Computed values

Q: What does optB88-vdW//rev-vdW-DF2 give for the reaction Al(N(CH3)2)(acac)* → Al(acac)* + N(CH3)2* on Al/Cu-terminated η2-CuAl(001) (axes b < c < a) (acac: acetylacetonate) (remark: the same calculation in rev-vdW-DF2 missed its lab check; the saddle has no imaginary mode on a rigid slab)?
A: The activation barrier from the adsorbed reactant is 1.07 eV.